Computed values

With BEEF-vdW, we obtain for ZrSn2S4Te2 (#164) (uniaxial [11-20] strain of -2.25%, laterally clamped) a mean density of states in a window of roughly ±0.2 eV centred on E_F of 0.315 states/eV per atom.

With MS-PBEl, we obtain for NiZr2As2 (#194) a mean density of states in a window of roughly ±0.2 eV centred on E_F of 0.185 states/eV per atom.

With DFT-HSE06, we obtain for ordered TiCoPdGa0.5Al0.5 (#115) a mean density of states in a window of roughly ±0.2 eV centred on E_F of 0.196 states/eV per atom, a spin polarization near the Fermi level of 62.81 % and a maximum spin magnetic moment on a single atom of 1.870 μB.

With SCAN+rVV10, we obtain for Sn2BAs (Cmcm) a mean density of states in a window of roughly ±0.2 eV centred on E_F of 0.413 states/eV per atom.

With DFT (LDA), we obtain for RuPdSi4 (R-3m) a mean density of states in a window of roughly ±0.2 eV centred on E_F of 0.359 states/eV per atom.

With HSE12s+SOC, we obtain for HfZr3Sb2P2 (P3m1) (-0.5% biaxial strain in the (10-10) plane) a mean density of states in a window of roughly ±0.2 eV centred on E_F of 0.192 states/eV per atom.

Calculations on Zr3B4 (#71) with SOGGA11 yield a mean density of states in a window of roughly ±0.2 eV centred on E_F of 0.493 states/eV per atom.

Calculations on V2MoTe4 (#12) with DFT-r2SCAN (remark: doubtful) yield a mean density of states in a window of roughly ±0.2 eV centred on E_F of 0.467 states/eV per atom, a spin polarization near the Fermi level of 58.15 % and a maximum spin magnetic moment on a single atom of 2.086 μB.

With WC, we obtain for AuBa (#62) (under uniaxial strain of +1.5% in the [010] direction) a mean density of states in a window of roughly ±0.2 eV centred on E_F of 0.636 states/eV per atom.

Calculations on Al2AgCo (#225) (7.5 GPa) with SCAN yield a mean density of states in a window of roughly ±0.2 eV centred on E_F of 0.543 states/eV per atom and an average v_F of 5.426 10⁵ m/s.

Calculations on rutile-type PdF2 (P42/mnm) (started as Pnnm) with LDA (VWN) yield a mean density of states in a window of roughly ±0.2 eV centred on E_F of 0.846 states/eV per atom.

Calculations on Si4Se5S (C2/m) with AM05 yield a mean density of states in a window of roughly ±0.2 eV centred on E_F of 0.257 states/eV per atom.

With TM, we obtain for Ni3Ir5 (#119) (-2.4% (001) biaxial strain, out-of-plane dimension fixed) a mean density of states in a window of roughly ±0.2 eV centred on E_F of 1.461 states/eV per atom.

With DFT-r2SCAN, we obtain for YLa2O2 (#139) (under uniaxial strain of +3.6% in the [100] direction) a mean density of states in a window of roughly ±0.2 eV centred on E_F of 1.069 states/eV per atom, a strain energy of 8.603 meV atom⁻¹ and a uniaxial tensile stress (negative in compression) of 2.606 GPa.

Calculations on Ni2PtRh2Cu3 (#8) with DFT-PBEsol yield a mean density of states in a window of roughly ±0.2 eV centred on E_F of 1.308 states/eV per atom, a spin polarization near the Fermi level of -15.91 % and a maximum spin magnetic moment on a single atom of 0.446 μB.

With DFT-PBEsol, we obtain for Ag2BaAs2 (#139) a mean density of states in a window of roughly ±0.2 eV centred on E_F of 0.401 states/eV per atom.

With MS2, we obtain for ZnSnMgSe3 (#156) a mean density of states in a window of roughly ±0.2 eV centred on E_F of 0.039 states/eV per atom.

With DFT (LDA), we obtain for In2AlMnBa (#123) a mean density of states in a window of roughly ±0.2 eV centred on E_F of 0.442 states/eV per atom.

Calculations on Sc3AsSeS (#44) with DFT-HSE06 yield a mean density of states in a window of roughly ±0.2 eV centred on E_F of 0.361 states/eV per atom.

With DFT (LDA), we obtain for Zr2IrNiGe4 (Pm) a mean density of states in a window of roughly ±0.2 eV centred on E_F of 0.364 states/eV per atom.

With r²SCAN+rVV10, we obtain for GeNS3 (#148) (in the unit cell of SnNS3) (remark: doubtful) a mean density of states in a window of roughly ±0.2 eV centred on E_F of 0.246 states/eV per atom.

With DFT-PBEsol, we obtain for TiMoCo3Pt3 (P-4m2) (on the lattice of TiMoCo3Al3) a mean density of states in a window of roughly ±0.2 eV centred on E_F of 0.955 states/eV per atom, a spin polarization near the Fermi level of -42.01 % and a maximum spin magnetic moment on a single atom of 1.119 μB.

With MS-PBEl, we obtain for PtRh2Y3 (#123) (in the unit cell of Sc3Rh2Pt) (remark: doubtful) a mean density of states in a window of roughly ±0.2 eV centred on E_F of 0.380 states/eV per atom.

With rev-vdW-DF2, we obtain for ReMoTiSe6 (#8) a mean density of states in a window of roughly ±0.2 eV centred on E_F of 0.272 states/eV per atom.

Calculations on Ag2Mg3P2S (#123) (12 GPa) with LAK yield a mean density of states in a window of roughly ±0.2 eV centred on E_F of 0.360 states/eV per atom.

With DFT-r2SCAN, we obtain for Ti2WZr2C5 (#160) a mean density of states in a window of roughly ±0.2 eV centred on E_F of 0.220 states/eV per atom.

With HISS+SOC, we obtain for TaSc2C2 (#15) ((001)-plane biaxial strain: -2%) a mean density of states in a window of roughly ±0.2 eV centred on E_F of 0.233 states/eV per atom, a strain energy of 13.92 meV atom⁻¹ and a mean in-plane stress (negative in compression) of -8.053 GPa.

With DFT-PBEsol, we obtain for NiCoFeMn (#119) a mean density of states in a window of roughly ±0.2 eV centred on E_F of 1.154 states/eV per atom, an average v_F of 2.533 10⁵ m/s, a spin polarization near the Fermi level of 37.54 %, an arithmetic mean of the Voigt and Reuss shear moduli of 136.6 GPa, a Hill-averaged Young's modulus of 345.4 GPa and a stiffness matrix element C11 of 335.8 GPa. As measured, NiCoFeMn (Fm-3m) has a shear modulus of 77 GPa (polycrystal).

With DFT-HSE06, we obtain for YCa3 (#123) a mean density of states in a window of roughly ±0.2 eV centred on E_F of 0.956 states/eV per atom and an average v_F of 3.540 10⁵ m/s.

With rev-vdW-DF2, we obtain for Sn2TiSe6 (#148) a mean density of states in a window of roughly ±0.2 eV centred on E_F of 0.474 states/eV per atom.

With PBEsol+SOC, we obtain for molybdenum (Mo) (#225) a mean density of states in a window of roughly ±0.2 eV centred on E_F of 1.246 states/eV per atom, an average v_F of 5.467 10⁵ m/s and a ΔE vs. BCC of 433.9 meV atom⁻¹.

With DFT-PBEsol, we obtain for Sc3MgC (#65) (remark: doubtful: the average over energy may be far from the value at the Fermi level itself, and can even change the other way) a mean density of states in a window of roughly ±0.2 eV centred on E_F of 1.242 states/eV per atom.